Computed values

| Crystal | Symmetry | System | Method | Result |
|---|---|---|---|---|
| rhombohedral dititanium carbide | #166 | - | r2SCAN | V/N 13.2 A^3/atom |
| AgCu2NbSe4 | P-42m | (001) surface | r2SCAN | γ_surf 0.38 J m⁻² |
| trigonal Mg2CdO3 | #164 | - | a photodiode's simulation (drift-diffusion, with HSE06's gap and AMSET on r2SCAN's bands) | PD bandwidth 16.51 GHz; bandwidth-efficiency product 16.51 GHz; saturation current density J_sat 2045.3 A/cm²; quantum efficiency under 193 nm illumination 100 % |
| KLiSO4 | Pna21 | (010) surface | r2SCAN | γ_surf 0.40 J m⁻² |
| rhombohedral Ba4PtO6 | #167 | - | HSE06 | computed direct gap Eg^dir 3.54 eV |
| Fe5Zn4 | I4/mmm | - | r2SCAN | photon-energy span of the hyperbolic band 0.00 eV; chroma C* 6; CIELAB L* 80; a* 3; yellowness (b*) 5; minimum plasma energy over polarizations 5.58 eV |
| orthorhombic CaPdIn | #62 | - | r2SCAN | avg. imaginary dielectric constant from band-to-band transitions (800–2500 nm) 34.5; volume-normalized absorption cross-section of a small spherical particle in water, averaged over λ = 700–1350 nm 5.9 μm² per μm³; volume-normalized absorption cross-section of a small spherical particle in water, averaged over λ = 400–700 nm 24.8 μm² per μm³ |
| monoclinic Zr5NbC6 | #12 | - | r2SCAN | V/N 12.7 A^3/atom |